First-principles data

formula & space group & case & method & remark & net magnetization [Bohr magnetons per atom] \\
\hline
YFe2Ge2 & I4/mmm, no. 139 & (100)-oriented surface, 3.9 Å film & r²SCAN & - & 0.89 \\
CrSeBr & P3m1, no. 156 & two-dimensional structure, 1 layer & rVV10 & - & 1.00 \\
ScCo4Sb2 & P42/mnm & - & BEEF-vdW & - & 0.63 \\
ScFeAl2 & P4/mmm, no. 123 & - & r²SCAN & - & 0.71 \\
LaMnIn5 & P4/mmm, no. 123 & - & LDA & - & 0.36 \\
HfFeGe & I4/mmm, no. 139 & - & optB86b-vdW & - & 0.65 \\
Ir2Co & C2/m, no. 12 & - & HSE & - & 0.94 \\
CuMoO4-III & - & (100)-oriented surface, 9.3 Å film & GGA-PBEsol & not the ground state & 0.17 \\
Np2Pd2In & P4/mbm, no. 127 & - & MGGAC & not the ground state & 1.51 \\
TiFe2Co5 & I4/mmm, no. 139 & (100)-oriented surface, 9.6 Å film & r²SCAN & doubtful & 1.69 \\
CoGaGe & P4/nmm, no. 129 & (100)-oriented surface, 5.9 Å film & LDA & doubtful & 0.00 \\
Pt2Ni8Ga & C2/m, no. 12 & - & HISS & - & 0.67 \\
La4Fe2AlGaC2 & I4/mmm, no. 139 & - & r²SCAN & - & 0.27 \\
Mn2CoO6 & P-31m, no. 162 & two-dimensional structure, 1 layer & HSE03 & - & 0.78 \\
Rh4Ni & R-3m & - & GGA-PBEsol & - & 0.14 \\
FeSb2O6 & - & (100)-oriented slab, about 9 Å thick, with S for the outermost O & HISS & doubtful: the run may have ended in a false, metastable or unconverged electronic or spin state & 0.44 \\
MnRhNiGa & F-43m, no. 216 & - & GGA-PBEsol & - & 1.10 \\
RuRh2Co & P4/mmm, no. 123 & (110)-oriented surface, 7.5 Å film & GGA-PBEsol & - & 0.45 \\
VSnSSe3 & Pm, no. 6 & two-dimensional structure, 1 layer & LDA & - & 0.14 \\
Li4NpO5 & I4/m, no. 87 & - & r²SCAN & - & 0.10 \\
IrRh2Co2Ni3 & Fmmm, no. 69 & - & GGA-PBEsol & - & 0.78 \\
Ti2C & - & (100)-oriented slab, about 10 Å thick, with Cr for the outermost Ti & GGA-PBEsol & - & 0.40 \\
Fe2NiAs & I4/mmm, no. 139 & (100)-oriented surface, 3.5 Å film & r2SCAN+SOC & - & 1.67 \\
σ-Ni2P2O7 & - & - & HISS & not the ground state & 0.36 \\